Calculated properties

| Formula | Symmetry | Case | Functional | Remark | Result |
|---|---|---|---|---|---|
| K2WO4 | C2/m | +1.6% isotropic strain within the (001) plane | PET-OMAD-S (machine-learned potential) | - | energy relative to the unstrained structure 1.627 meV per atom; average in-plane stress (σ_xx + σ_yy)/2 (tensile > 0) 0.857 GPa |
| CuPt-ordered GaAlAs2 | - | -0.75% uniaxial deformation along [0001] | DFT-PBE | - | energy relative to the unstrained structure 0.801 meV per atom; uniaxial normal stress (compression negative) -0.919 GPa |
| In3PSb2 | Imm2 | +0.75% uniaxial deformation along [100] | revPBE | - | energy relative to the unstrained structure 0.216 meV per atom; uniaxial normal stress (compression negative) 0.436 GPa |
| Cs2GeCl6 | Fm-3m | (001) biaxial strain, ε_∥ = -2.25%, ε_⊥ = 0 | DFT-PBE | - | energy relative to the unstrained structure 2.915 meV per atom; average in-plane stress (σ_xx + σ_yy)/2 (tensile > 0) -0.686 GPa |
| Ge2BiSb3Te8 | Pm | +1.5% isotropic strain within the (001) plane | rev-vdW-DF2 | - | energy relative to the unstrained structure 2.921 meV per atom; average in-plane stress (σ_xx + σ_yy)/2 (tensile > 0) 0.980 GPa |
| HfZrO4 | P21 | +3.6% biaxial strain in the (010) plane | DFT-PBEsol | - | energy relative to the unstrained structure 25.43 meV per atom; average in-plane stress (σ_xx + σ_yy)/2 (tensile > 0) 10.51 GPa |
| ZnBi2SnO6 | R3 | +1% uniaxial deformation along [11-20] | MACE-MPA-0 (machine-learned potential) | - | energy relative to the unstrained structure -0.155 meV per atom; uniaxial normal stress (compression negative) -0.209 GPa |
| Mo4SSeTe6 | P3m1 | -1.6% isotropic strain within the (0001) plane | DFT (LDA) | - | energy relative to the unstrained structure 7.344 meV per atom; average in-plane stress (σ_xx + σ_yy)/2 (tensile > 0) -3.220 GPa |
| TiCrC2 | R-3m | +0.5% isotropic strain within the (0001) plane | PET-OMat-S (machine-learned potential) | - | energy relative to the unstrained structure 0.635 meV per atom; average in-plane stress (σ_xx + σ_yy)/2 (tensile > 0) 2.236 GPa |
| Mo4SSe3Te4 | Pm | -2.4% uniaxial strain along [010], other dimensions held | rev-vdW-DF2 | - | energy relative to the unstrained structure 6.717 meV per atom; uniaxial normal stress (compression negative) -3.991 GPa |
| ZrS2 | - | sheet, +4.8% in-plane uniaxial strain perpendicular to the shortest lattice vector, other dimensions fixed | MACE-MPA-0 (machine-learned potential) | - | energy relative to the unstrained structure 18.36 meV per atom; σ_2D (uniaxial, tensile positive) 2.979 N/m |
| Ga5PAs4 | R3m | +1.5% biaxial strain in the (0001) plane, other dimensions held | PET-OMat-S (machine-learned potential) | - | energy relative to the unstrained structure 5.050 meV per atom; average in-plane stress (σ_xx + σ_yy)/2 (tensile > 0) 2.215 GPa |
| Cd3ZnS3Se | Pm | +0.75% uniaxial deformation along [010] | Stillinger-Weber (force field) | - | energy relative to the unstrained structure 0.424 meV per atom; uniaxial normal stress (compression negative) 0.766 GPa |
| stannite Ag2ZnSnS4 | - | +0.75% isotropic strain within the (110) plane | PET-MAD-S 1.6 (machine-learned potential) | - | energy relative to the unstrained structure 0.841 meV per atom; average in-plane stress (σ_xx + σ_yy)/2 (tensile > 0) 0.770 GPa |
| MoSTe | R3m | +2% uniaxial strain along [1-100] | optB86b-vdW | - | energy relative to the unstrained structure 3.876 meV per atom; uniaxial normal stress (compression negative) 2.976 GPa |
| Ga2TeSe | P-6m2 | -2.4% uniaxial deformation along [11-20] | SevenNet-0+D3(BJ) (machine-learned potential) | - | energy relative to the unstrained structure 2.407 meV per atom; uniaxial normal stress (compression negative) -1.200 GPa |
| Mn2FeCo | Pmmm | +1.5% isotropic strain within the (001) plane | SevenNet-l3i5 (machine-learned potential) | doubtful: it relaxed to a cell whose proportions differ from the given one's by over 8% | energy relative to the unstrained structure 8.182 meV per atom; average in-plane stress (σ_xx + σ_yy)/2 (tensile > 0) 7.614 GPa |
| Hg2STe | P3m1 | +2% isotropic strain within the (0001) plane | DFT (LDA) | - | energy relative to the unstrained structure 5.778 meV per atom; average in-plane stress (σ_xx + σ_yy)/2 (tensile > 0) 1.616 GPa |
| HfO2 | P42/nmc | (110) biaxial strain, ε_∥ = -3%, ε_⊥ = 0 | MACE-MPA-0 (machine-learned potential) | - | energy relative to the unstrained structure 30.00 meV per atom; average in-plane stress (σ_xx + σ_yy)/2 (tensile > 0) -15.58 GPa |
| hawleyite (CdS) | - | (001) biaxial strain, ε_∥ = +3%, ε_⊥ = 0 | CHGNet 0.3.0 (machine-learned potential) | - | energy relative to the unstrained structure 13.88 meV per atom; average in-plane stress (σ_xx + σ_yy)/2 (tensile > 0) 2.551 GPa |
| TbTe2 | P4/nmm | +2.25% isotropic strain within the (001) plane | DFT-PBEsol | doubtful | energy relative to the unstrained structure 11.27 meV per atom |
| InGaAl2P4 | R3m | -0.75% isotropic strain within the (10-10) plane | MACE-MPA-0 (machine-learned potential) | - | energy relative to the unstrained structure 1.227 meV per atom; average in-plane stress (σ_xx + σ_yy)/2 (tensile > 0) -1.187 GPa |
| Ga2Al2SnO8 | C2/m | +1% isotropic strain within the (100) plane | PET-OMat-S (machine-learned potential) | - | energy relative to the unstrained structure 2.140 meV per atom; average in-plane stress (σ_xx + σ_yy)/2 (tensile > 0) 3.001 GPa |
| In8P3As2Sb3 | Pm | +1.5% isotropic strain within the (100) plane | DFT-PBEsol | - | energy relative to the unstrained structure 3.866 meV per atom; average in-plane stress (σ_xx + σ_yy)/2 (tensile > 0) 1.438 GPa |